DFT results

otherwise H-passivated Si(110) surface, reaction Cl* + H* → HCl(g) (recombinative desorption) at two bonded surface atoms (Si-Cl and Si-H), 1.25 nm² slab cell
functional: r2SCAN+rVV10
remark: not checked against measurements
reaction energy (to the separated products): 3.12 eV
reaction energy (to the adsorbed products, before desorption): 2.81 eV
desorption energy of the gaseous product: 0.30 eV